DFT results

PW6B95-D3(BJ)//ωB97X-D3(BJ) run on pre-abstraction complex for MoO2F2 + CH3 → MoO2F + CH3F (gas phase), multiplicity = 2 (remark: not checked against measurements) finished: H_rel (298 K, separated reactants as zero) = -11.3 kJ/mol
r2SCAN-D4//ωB97X-D3(BJ) run on reactant complex (RC) for the ligand-exchange reaction IrF6 + SiH3N(CH3)2 → Ir(N(CH3)2)F5 + SiH3F in the gas phase, total spin 3/2 (remark: not checked against measurements; strong spin-orbit coupling is left out) finished: H_rel (298 K, separated reactants as zero) = -89.6 kJ/mol
r2SCAN-D4//ωB97X-D3(BJ) run on entrance complex for the RhCl2 + HCl abstraction channel of the gas-phase H + RhCl3 reaction, multiplicity = 2 (remark: not checked against measurements; a ground state's spin is unsure) finished: H_rel (298 K, separated reactants as zero) = -275.3 kJ/mol
PBE0-D3(BJ)//ωB97X-D3(BJ) run on an intermediate of the gas-phase ligand exchange Ti(CH3)Cl3 + BH3 → TiH(CH3)Cl2 + BH2Cl, singlet, with both the old and the new bonds (remark: not checked against measurements) finished: H_rel (298 K, separated reactants as zero) = -76.4 kJ/mol
PBE0-D3(BJ)//ωB97X-D3(BJ) run on an intermediate of the gas-phase ligand exchange B(CH3)3 + Zn(C2H5)2 → B(CH2CH3)(CH3)2 + Zn(C2H5)(CH3), singlet, with both the old and the new bonds (remark: not checked against measurements) finished: H_rel (298 K, separated reactants as zero) = -6.9 kJ/mol
ωB97M-V//ωB97X-D3(BJ) run on reactant complex (RC) for the ligand-exchange reaction Ga(CH3)3 + SiH3N(CH3)2 → Ga(N(CH3)2)(CH3)2 + SiH3CH3 in the gas phase, 2S+1 = 1 (remark: not checked against measurements) finished: H_rel (298 K, separated reactants as zero) = -69.8 kJ/mol
ωB97M-V//ωB97X-D3(BJ) run on the reactant complex of the gas-phase oxidative addition Mo(CO)5 + SiH2Cl2 → Mo(SiH2Cl)Cl(CO)5, singlet (remark: not checked against measurements) finished: H_rel (298 K, separated reactants as zero) = -85.5 kJ/mol
PBE0-D3(BJ)//ωB97X-D3(BJ) run on intermediate of the gas-phase ligand exchange IrCp(CO)2 + AlH3 → IrH(CO)2 + AlH2Cp, singlet state, old and new bonds both present (remark: not checked against measurements) finished: H_rel (298 K, separated reactants as zero) = -70.7 kJ/mol
r2SCAN-D4//ωB97X-D3(BJ) run on the reactant complex of the gas-phase reaction HfCl4 + Si(OCH3)(OSiH3)3 → Hf(CH3O)Cl3 + SiCl(OSiH3)3, singlet; second reactant: a molecular model of a methoxy group; surface modeled: silica (remark: not checked against measurements) finished: H_rel (298 K, separated reactants as zero) = -83.0 kJ/mol
r2SCAN-D4//ωB97X-D3(BJ) run on intermediate complex in the gas-phase insertion reaction of HfF4 with SiCl2 forming Hf(SiCl2F)F3, singlet state, old and new bonds both present (remark: not checked against measurements) finished: H_rel (298 K, separated reactants as zero) = -98.8 kJ/mol
ωB97M-V//ωB97X-D3(BJ) run on reactant complex of the gas-phase abstraction Co(acac)2 + H → Co(CH3C(O)CHC(CH2)O)(acac) + H2, quintet; acac: acetylacetonate (remark: not checked against measurements) finished: H_rel (298 K, separated reactants as zero) = 0.9 kJ/mol
PW6B95-D3(BJ)//ωB97X-D3(BJ) run on the reactant complex of the gas-phase protolysis GaF3 + HI → GaF2I + HF, singlet (remark: not checked against measurements) finished: H_rel (298 K, separated reactants as zero) = -44.4 kJ/mol